First-principles data

r²SCAN+U+rVV10 predicts that V3SeBr7 (space group Cm) has an effective mass of electrons of 12.00 m_0.
r²SCAN+rVV10 predicts that Pt₃IrBa₈ (space group R-3m) has a λ_dip (reflectance) of 460 nm and a R at the reflectance dip of 25 %.
r²SCAN+rVV10 gives Ga₃PTe₃ (space group Cm) a computed band gap E_g of 0.05 eV.
r2SCAN predicts that SnPbZn₂Cs₄ (space group Amm2) has an electric field gradient V_zz at Sn of 2.20 ×10²¹ V/m² and a η_Q(Sn) of 0.68.